Calculated properties

sphalerite (ZnS), substitutional tin on the zinc site
functional: DD-RSH-CAM
maximum stable charge state: 2 e
lowest thermodynamically stable charge state: 0.00 e

the gas-phase oxidative addition RhCl(PF3) + CH3OH → RhH(CH3O)Cl(PF3)
functional: CCSD(T)//ωB97X-D3(BJ)
remark: the same calculation in ωB97M-V missed its lab check on transition metals' reaction enthalpies
ΔHr(T = 298 K): -58.2 kJ/mol

cubic diamond (C), complex formed by a carbon interstitial and a substitutional germanium dopant, charge -1, Cs symmetry, local vibrational mode: the 4th highest of 5 found about its light atoms, mostly of atoms other than the defect's C
functional: r2SCAN
remark: the defect has a further local mode, which wasn't calculated
harmonic vibrational wavenumber: 1443 cm^-1
harmonic frequency with one ¹²C atom 1.32 Å from the defect's C replaced by ¹³C: 1418 cm^-1

clean h-La2O3(0001) surface, ordered monolayer of the phosphonic acid C12H27O3P (R-PO(OH)2 → RPO3H* + H*, R = dodecyl, H* on a surface anion)
functional: optB88-vdW on rev-vdW-DF2 geometries
remark: this kind of calculation missed its lab check; at one density or more, protons moved, so the layer isn't quite the equation's product; at one density or more, includes a rearrangement of the surface
optimal packing density among 2.99, 3.74 and 4.99 (lowest energy per molecule): 2.99 molecules/nm²

α-quartz SiO2(10-10) with 7.6 vicinal ≡Si-OH per nm², O atom (bonded to O and Si of the surface) of adsorbed atomic O, adsorbate coverage of 0.76 per nm²
functional: r²SCAN ΔSCF on r²SCAN+rVV10 geometries
remark: its lab check passed, but had no case like this; at best metastable, as a reacted form is lower; a bond of the surface opens
initial-state term of ΔEB(O 1s) relative to the substrate line: 1.41 eV

CH3* on p-cymene-precovered Ru(0001) (0.6 cymene/nm²), 1.59 nm² cell, cymene: p-cymene
functional: rev-vdW-DF2
remark: this method missed its lab check on clean surfaces
adsorbate binding energy (negative = attractive): -2.37 eV

adsorbate-free Pt (111) facet, surface Pt atom (bonded to 9 Pt, and to Si of the adsorbate; 0.2 Å above the adsorbate-free surface's top heavy atom) beside the adsorbed product of the step SiHMe3 → SiMe3* + H*, adsorbate coverage of 0.94 per nm²
functional: r²SCAN+rVV10
remark: the program warned about the relaxation's electronic state; the product may have lower forms
length of the shortest platinum–platinum bond: 2.76 Å
upper end of the Pt–Pt bond-length range: 2.92 Å
Pt–Si bond length to the adsorbate: 2.35 Å

bare amorphous Al2O3 substrate, C atom (in C2H6In; bonded to 3 H and In; one of 2 alike) of reacted InMe3 (split into C2H6In (on O) and CH3 (on Al)), adsorbate coverage of 0.90 per nm²
functional: PBEsol ΔSCF on r²SCAN+rVV10 geometries
remark: not checked against measurements; one small patch, and a learned potential made the glass; other products may be lower
ΔEB(C 1s) relative to gas-phase TMIn (C bound to 3 H and In): -0.03 eV

uncovered (10-10) surface of hexagonal wurtzite-type ZnO, ordered monolayer of the carboxylic acid C13H10O2 (R-COOH → RCOO* + H*, R = biphenyl-4-yl, H* on a surface anion), grafting density 2.39 molecules/nm², 2 per simulation cell
functional: rev-vdW-DF2
average number of bonds to the surface: 2 per molecule
average O–Zn bond length (molecule–surface): 2.01 Å

3C-SiC, substitutional iodine on the carbon site, defect charge of +1
functional: r2SCAN
direction-independent on-site spring constant k of iodine: 19.0 eV/Å²

amorphous GaZnO_x (Ga/Zn = 5/1), Ga atom (neighbours O at 1.79, 1.83, 1.87 and 1.89 Å; nearest metal Ga at 3.05 Å; 4.66 Å from the defect) at an O vacancy holding one H (charge 0; as H on metal; the missing O was bonded to 3 Ga; nearest metals Ga at 1.6 Å, Ga at 1.7 Å, Ga at 2.3 Å, Ga at 3.3 Å and Ga at 3.4 Å)
functional: HSE06 on r²SCAN geometries
remark: a learned potential made the glass; this form is never the stable one in HSE06
Ns↑ − Ns↓ in the atom's PAW sphere: 0.002 electrons
p component of the local spin magnetization in the PAW sphere: 0.002 electrons
nd↑ − nd↓ in the atom's PAW sphere: 0.000 electrons

bare Ir(111), N atom (bonded to H and 2 C, and to Ir of the surface) of intact adsorbed HNEtMe, coverage 0.98 per nm²
functional: r²SCAN+rVV10
N–H bond length: 1.02 Å
length of the shortest nitrogen–carbon bond: 1.48 Å
max. N-C bond distance: 1.49 Å
N–Ir bond length to the surface: 2.19 Å
z coordinate relative to the highest non-hydrogen atom of the slab without adsorbate: 2.3 Å